DFT results

r²SCAN+rVV10 run on β-Si3N4(0001) with 6.0 NH2 and 6.0 NH per nm², reaction N-H* + FeCp2 → N-Fe(C5H5)* + CpH (first ligand exchange), 1.50 nm² cell (remark: its electronic state is in doubt) finished: zero-point vibrational energy (ZPVE) correction to the barrier height, measured from the adsorbed state = -0.18 eV, difference in zero-point energy between the transition state and the separated reactants = -0.16 eV
r²SCAN+rVV10 run on Si(100)-(2×1) surface with one NH2 and one H per dimer (all NH2 on the same side of the dimer row), etch step (*Si)2(*SiH)Si(NH2) + HBr(g) → (*Si)2SiBr(NH2) + *SiH2 (HBr breaking the Si-Si dimer bond), 1.18 nm² cell (remark: a proton is already shared or passed in the adsorbed state) finished: ZPE correction to Ea (adsorbed state → TS) = -0.22 eV, zero-point energy correction to the adsorption energy prior to reaction = 0.19 eV
r²SCAN+rVV10 run on amorphous Si2N2O surface with 1.7 NH2/nm², 3.4 OH/nm² and 3.4 NH/nm², etch step (*N)(*O)2Si(NH2) + HF(g) + NH3(g) → (*O)2SiF(NH2) + *NH + NH3(g) (HF breaking the Si-N back bond, with NH3 as the proton's relay), at the Si that starts bonded to O at 1.63, O at 1.64, N at 1.71 and N at 1.72 Å, whose 1.72 Å bond breaks, 1.18 nm² cell (remark: a proton is already shared or passed in the adsorbed state; one patch of a glass that a learned potential made; one site of one small amorphous model; other bonds change too; the surface is metastable, as it has a lower form) finished: ZPE correction to Ea (adsorbed state → TS) = -0.10 eV, ΔE_ZPE (coadsorption of both molecules, before reaction) = 0.24 eV
r²SCAN+rVV10 run on amorphous SiO2 with an OH coverage of 4.1 nm⁻², etch step (*O)3Si(OH) + HF(g) + HF(g) → (*O)2SiF(OH) + *OH + HF(g) (HF breaking the Si-O back bond, with a second HF as the proton's relay), at a site where one Si atom starts bonded to O at 1.60, O at 1.63, O at 1.64, O at 1.64 Å, 1.45 nm² cell (remark: one patch of a glass that a learned potential made; one site of one small amorphous model; the surface is metastable, as it has a lower form) finished: ΔZPE of activation from the adsorbed state = -0.05 eV, ZPVE correction to the pre-reaction co-adsorption energy of both molecules = 0.18 eV
r²SCAN+rVV10 run on clean InP(110), reaction GeH4(g) → GeH3* + H* (dissociative adsorption; GeH3 goes to the In atom and H to the P atom) at two bonded surface atoms (bare In and bare P), 1.47 nm² cell finished: zero-point vibrational energy (ZPVE) correction to the barrier height, measured from the adsorbed state = -0.11 eV, difference in zero-point energy between the transition state and the separated reactants = -0.08 eV, ZPE correction to the adsorption energy of the unreacted adsorbed state = 0.03 eV, ΔZPE of reaction (separated reactants → product) = 0.04 eV
r²SCAN+rVV10 run on hydroxylated anatase TiO2(001), with 4.7 terminal OH per nm², reaction O-H* + SiH(NMe2)3 → O-SiH(NMe2)2* + HNMe2 (first ligand exchange), 1.28 nm² cell (remark: the saddle covers only a later part of the step) finished: ΔZPE of the activation barrier, relative to the path's initial state = 0.04 eV, difference in zero-point energy between the transition state and the separated reactants = 0.11 eV
r²SCAN+rVV10 run on otherwise bare GaN(11-20), reaction H2(g) + C2H5* → H* + C2H6(g) (exchange with a surface group; the molecule's H atom bonds to the surface group's C atom, and the rest of the molecule stays on the surface) at a surface Ga atom, a neighbouring N bears H, 1.14 nm² cell finished: zero-point vibrational energy (ZPVE) correction to the barrier height, measured from the adsorbed state = -0.03 eV
r²SCAN+rVV10 run on LaF3 (0001), ligand transfer F* + CCl4 → Cl* + CFCl3, which hands Cl to a top La atom (originally bonded to 9 F), 1.33 nm² cell (remark: other bonds change too) finished: ΔZPE of activation from the adsorbed state = -0.02 eV, ΔZPE‡ (separated reactants → TS) = 0.00 eV, ZPE correction to the reaction energy (separated reactants → separated products) = 0.03 eV
r²SCAN+rVV10 run on bare (110)-oriented GaP substrate, etch step *GaCl2 + Cl2(g) → *GaCl2-Cl + Cl (on 1 P), where Cl is shared with Ga (Cl2 splitting its Cl-Cl bond; once the site has reacted with 2 Cl2), 1.25 nm² cell (remark: the molecule first splits at other atoms; the saddle covers only a later part of the step) finished: zero-point correction to the activation barrier (from the start of the path) = -0.01 eV, zero-point correction to the barrier measured from the separated reactants = 0.01 eV
r²SCAN+rVV10 run on hydroxylated m-HfO2(-111) with 2.3 terminal OH, 2.3 bridging OH and 2.3 H2O per nm², reaction O-H* + Si2Cl6 → O-Si(SiCl3)Cl2* + HCl (first ligand exchange; SiCl3 = trichlorosilyl), 1.31 nm² cell (remark: other bonds change too; the saddle covers only part of the step) finished: zero-point correction to the activation barrier (from an intermediate) = -0.12 eV, zero-point vibrational energy (ZPVE) correction to the transition state energy with respect to the isolated reactants = -0.03 eV
r²SCAN+rVV10 run on biaxially strained (−3.0%) clean Si(001)-(2×1), reaction Ga (second layer) + Si (top layer) → Ga (top layer) + Si (second layer) (direct exchange between the top two layers; the two bonded atoms swap places directly, with no adatom or vacancy to help), 2.22 nm² cell (remark: the reference surface relaxed to a lower form) finished: zero-point vibrational energy correction to the barrier height = -0.04 eV
r²SCAN+rVV10 run on clean Ni(111), etch step CH3F(g) → CH3 (on 3 Ni) + F (on 3 Ni) (CH3F breaking its C-F bond), 0.83 nm² cell finished: ΔZPE of activation from the adsorbed state = -0.13 eV, ΔZPE‡ (separated reactants → TS) = -0.10 eV, ZPE correction to the adsorption energy before reaction = 0.03 eV, ΔZPE of reaction (separated reactants → product) = -0.10 eV
r²SCAN+rVV10 run on fluorinated (-111) surface of monoclinic ZrO2 with 18.0 F atoms per nm², ligand transfer F* + Ga(CH3)3 → CH3* + GaF(CH3)2, which hands CH3 to a top Zr atom (originally bonded to 5 F and 3 O), 1.33 nm² cell (remark: the starting site has a lower form; the surface is metastable, as it has a lower form) finished: ΔZPE of activation from the adsorbed state = 0.03 eV, ΔZPE‡ (separated reactants → TS) = 0.07 eV, ZPE correction to the adsorption energy before reaction = 0.04 eV, ZPE correction to the reaction energy (separated reactants → separated products) = 0.00 eV
r²SCAN+rVV10 run on bare Re(0001), etch step CHF3(g) → CHF2 (on 3 Re) + F (on 1 Re) (CHF3 breaking its C-F bond), 1.05 nm² cell finished: ΔZPE of activation from the adsorbed state = -0.13 eV, ΔZPE‡ (separated reactants → TS) = -0.13 eV, ZPE correction to the adsorption energy before reaction = 0.01 eV, ΔZPE of reaction (separated reactants → product) = -0.13 eV
r²SCAN+rVV10 run on Ge(111) with a monolayer of H (one on each outermost Ge atom), etch step (*Ge)3GeBr + HBr(g) → (*Ge)2GeBr2 + *GeH (HBr breaking the Ge-Ge back bond), 1.25 nm² cell finished: ZPE correction to Ea (adsorbed state → TS) = -0.06 eV, zero-point correction to the barrier measured from the separated reactants = -0.02 eV, zero-point energy correction to the adsorption energy prior to reaction = 0.03 eV, ΔZPE of reaction, from isolated reactants to product = 0.06 eV
r²SCAN+rVV10 run on adsorbate-free β-Ga2O3(010), etch step *OH + *OH → *O + H2O(g) (H2O forming from OH and a neighbouring OH; once the site has reacted with 2 HCl), 1.37 nm² cell (remark: the initial surface may have a lower form; the saddle covers only a later part of the step; the surface is metastable, as it has a lower form) finished: ΔZPE‡ = -0.03 eV
r²SCAN+rVV10 run on fluorinated tetragonal (rutile) SnO2(110) with surface densities of 4.7 nm⁻² terminal F and 4.7 nm⁻² bridging F, etch step *SnF2 + *O + HF(g) + HF(g) → *SnF2-F + *O-H + HF(g) (HF splitting its H-F bond over SnF2 and O, with a second HF as the proton's relay), at a site with one Sn that starts bonded to O at 2.02, O at 2.02, O at 2.03, O at 2.03, F at 2.08 and F at 2.08 Å, 1.29 nm² cell (remark: sensitive to the slab's thickness) finished: ZPE correction to Ea (adsorbed state → TS) = -0.07 eV, zero-point correction to the barrier measured from the separated reactants = 0.08 eV, ΔE_ZPE (coadsorption of both molecules, before reaction) = 0.16 eV, ZPE correction to the reaction energy (separated reactants → separated products) = 0.13 eV
r²SCAN+rVV10 run on Si0.5Ge0.5(100)-2×1 with one Cl saturating the dangling bond of each dimer atom, etch step (*Ge)2GeCl2 + HCl(g) → (*Ge)GeCl3 + *GeH (HCl breaking the Ge-Ge back bond; once the site has reacted with 1 HCl), at the Ge that starts bonded to Cl at 2.17, Cl at 2.18, Ge at 2.45 and Ge at 2.46 Å, whose 2.46 Å bond breaks, 1.22 nm² cell (remark: includes the strain of a crowded layer; one random arrangement of the alloy) finished: ZPE correction to Ea (adsorbed state → TS) = -0.04 eV, zero-point correction to the barrier measured from the separated reactants = -0.02 eV, zero-point energy correction to the adsorption energy prior to reaction = 0.02 eV, ΔZPE of reaction, from isolated reactants to product = 0.06 eV
r²SCAN+rVV10 run on fully H-terminated diamond(111) (1 ML, one H per top-layer C), etch step (*C)3CH + HF(g) → (*C)2CHF + *CH (HF breaking the C-C back bond), 0.88 nm² cell finished: ZPE correction to Ea (adsorbed state → TS) = 0.10 eV, zero-point correction to the barrier measured from the separated reactants = 0.11 eV, zero-point energy correction to the adsorption energy prior to reaction = 0.01 eV, ΔZPE of reaction, from isolated reactants to product = 0.23 eV
r²SCAN+rVV10 run on otherwise bare GaSb(110), reaction Cl* + H* → HCl(g) (recombinative desorption) at two top atoms that face each other across a trough (Ga-Cl and Sb-H), 1.58 nm² cell finished: zero-point vibrational energy correction to the barrier height = -0.08 eV, zero-point vibrational energy (ZPVE) correction to the reaction energy for forming the separated products = -0.02 eV
r²SCAN+rVV10 run on clean InAs(110), reaction Ga(C2H5)3(g) → Ga(C2H5)2* + C2H5* (dissociative adsorption; Ga(C2H5)2 goes to the As atom and C2H5 to the In atom) at two bonded surface atoms (bare In and bare As), 1.57 nm² cell finished: zero-point vibrational energy (ZPVE) correction to the barrier height, measured from the adsorbed state = 0.01 eV, difference in zero-point energy between the transition state and the separated reactants = 0.01 eV, ZPE correction to the adsorption energy of the unreacted adsorbed state = 0.00 eV, ΔZPE of reaction (separated reactants → product) = 0.01 eV
r²SCAN+rVV10 run on clean Nb(110), reaction ZnEt2 → ZnEt* + Et* (dissociative adsorption), 1.23 nm² cell finished: zero-point vibrational energy (ZPVE) correction to the barrier height, measured from the adsorbed state = -0.04 eV, difference in zero-point energy between the transition state and the separated reactants = -0.10 eV, ZPE correction to the adsorption energy of the unreacted adsorbed state = -0.05 eV, ΔZPE of reaction (separated reactants → product) = -0.05 eV
r²SCAN+rVV10 run on TiN(111) with a complete O monolayer in place of the next N and H on 33% of the O sites, reaction O-H* + AlMe3 → O-AlMe2* + CH4 (first ligand exchange), 0.93 nm² cell finished: zero-point vibrational energy (ZPVE) correction to the barrier height, measured from the adsorbed state = -0.11 eV, difference in zero-point energy between the transition state and the separated reactants = -0.09 eV, ZPE correction to the adsorption energy of the unreacted adsorbed state = 0.03 eV, ZPE correction to the reaction energy, separated reactants → separated products = -0.02 eV
r²SCAN+rVV10 run on HfF4(100), ligand transfer F* + AlCl3 → Cl* + AlFCl2, which hands Cl to a top Hf atom (originally bonded to 6 F), 1.52 nm² cell finished: ΔZPE of activation from the adsorbed state = 0.00 eV, ΔZPE‡ (separated reactants → TS) = 0.04 eV, ZPE correction to the adsorption energy before reaction = 0.04 eV, ZPE correction to the reaction energy (separated reactants → separated products) = 0.00 eV